Calculated properties

PBE+D3(BJ) predicts that ordered ZnSi0.75Ge0.25N2 (P1, #1) (remark: doubtful: it includes the strain energy of another functional's geometry) has an energy of mixing ΔE_mix (reference states: ZnGeN2 and ZnSiN2, both in space group P21/c) of 4.346 meV atom⁻¹. PBE+D3(BJ) predicts that ordered ZnSi0.25Ge0.75N2 (P1, #1) (remark: doubtful: it includes the strain energy of another functional's geometry) has an energy of mixing ΔE_mix (reference states: ZnGeN2 and ZnSiN2, both in space group P21/c) of 4.451 meV atom⁻¹.